Calculated properties

Si(111) bearing one H per top Si atom, following adsorption of 2.6 HF per nm², cell area 1.15 nm² / HSE06//r2SCAN+rVV10 (remark: a rebuilt layer, which a real surface needn't reach; r2SCAN+rVV10 missed its lab check on level shifts) / highest occupied energy level of the slab with respect to vacuum -5.73 eV / E_LUMO − E_vac of the slab -3.92 eV
α-cristobalite SiO2(101) slab terminated by 4.9 single Si–OH groups per nm² of surface, etch step (*O)3GeF + HF(g) → (*O)2GeF2 + *OH (HF breaking the Ge-O back bond; Ge in place of the reacting Si atom), in-plane cell area of 1.63 nm² / r2SCAN+rVV10 / slab valence band maximum (VBM) including surface states, relative to vacuum, before reaction -8.28 eV / lowest unoccupied orbital energy of the initial slab on the absolute vacuum scale -1.99 eV / dipole change Δμ per cell along the outward surface normal (TS minus starting surface) -0.12 e Å